First-principles data

| Formula | Symmetry | Functional | Remark | Formation enthalpy [eV/atom] |
|---|---|---|---|---|
| Pd3IrTe6 | Cm | MS-PBEl | doubtful: it includes the strain energy of another functional's geometry | -0.29 |
| CuCoWTi | Pm | GGA-PBEsol | - | 0.00 |
| KRbCs$_4$Sb$_2$ | P-62m | PET-OMat-S (machine-learned potential) | - | -0.39 |
| GaSH | Amm2 | RPA@r2SCAN | - | -0.32 |
| PtSi4 | Ccce | SevenNet-l3i5 (machine-learned potential) | - | -0.13 |
| ScB$_2$YN$_4$ | Pmm2 | MS2 | doubtful: it includes the strain energy of another functional's geometry | -0.49 |
| Lu2TeS | R-3m | HSE | - | -1.66 |
| B2 InLa | - | GGA-PBEsol | - | -0.53 |